Simulation summary

AlNi16Co6Sc6 (Fm-3m) by r2SCAN → density ρ 7.04 g/cm³, signed distance to the hull of all other phases (positive above) 28 meV atom⁻¹, cohesive energy 4.84 eV/atom, density of states at the Fermi energy 0.49 per eV per atom
ZrTeO4 (P2/c) by r2SCAN → density ρ 5.37 g/cm³, signed distance to the hull of all other phases (positive above) 184 meV atom⁻¹, cohesive energy 5.45 eV/atom